Calculated properties

Q: What does optB88-vdW on rev-vdW-DF2 geometries give for an ordered monolayer of the thiol C12H10S (R-SH → RS* + ½ H2, R = biphenyl-4-yl) on pristine Rh(111) (4.02 molecules per nm², 2 per cell) (remark: this kind of calculation missed its lab check; such changes were mostly too negative; noisy by about 0.05 eV)?
A: The work function shift relative to the uncoated surface is -1.76 eV.